First-principles data

Q: What does rSCAN give for SrPdAs (space group P6₃/mmc)?
A: The V/N is 24 Å³ per atom.

Task: estimate the PET-MAD-S 1.6 (machine-learned potential) result for In₅C₃N (space group P6₃mc).
Answer: V/N 17 Å³ per atom

Q: What does PET-MAD-S 1.6 (machine-learned potential) give for ordered Mg₀.₂Cd₀.₈Te (space group R3m) (+2.25% uniaxial strain parallel to [11̄00])?
A: The V/N is 35 Å³ per atom.

Q: What does PET-MAD-S 1.6 (machine-learned potential) give for RbAgGaF₆ (space group C2)?
A: The V/N is 18 Å³ per atom.